{"compound": "CaPtH4(100) surface", "space_group": "Immm", "system": "5.8 Å thick", "method": "DFT-HSE06", "film thickness measured between the outermost atomic centers [angstrom]": 4.159, "separation of the closest pair of atoms [angstrom]": 1.635}
{"compound": "BaMgBiH(100) surface", "space_group": "P4/nmm", "system": "9.4 Å thick", "method": "DFT-HSE06", "film thickness measured between the outermost atomic centers [angstrom]": 7.209, "separation of the closest pair of atoms [angstrom]": 2.496}
{"compound": "NdAlH6(11-20) surface", "space_group": "R-3m", "system": "6.3 Å thick", "method": "DFT-PBEsol", "film thickness measured between the outermost atomic centers [angstrom]": 5.505, "separation of the closest pair of atoms [angstrom]": 1.702}
{"compound": "Cs2NaFeH6(11-20) surface", "space_group": "P-3m1", "system": "9.2 Å thick", "method": "DFT-PBEsol", "film thickness measured between the outermost atomic centers [angstrom]": 8.084, "separation of the closest pair of atoms [angstrom]": 1.577}